formula  symmetry  theory  remark  result
Sm₃ONSe₂  C2/m  HSE06  4f levels left out  computed smallest direct band-gap energy E_g,dir 2.85 eV
K2ScPuTe4  P2/m  r2SCAN+rVV10  -  computed smallest direct band-gap energy E_g,dir 0.86 eV; computed band gap in the presence of spin-orbit coupling 0.64 eV
KPaAs2  R-3m  r2SCAN+rVV10  -  computed smallest direct band-gap energy E_g,dir 1.38 eV; computed band gap in the presence of spin-orbit coupling 1.22 eV
Al₂TiI₄Br₄  C2/m  HSE06  -  computed smallest direct band-gap energy E_g,dir 2.99 eV; computed band gap in the presence of spin-orbit coupling 2.93 eV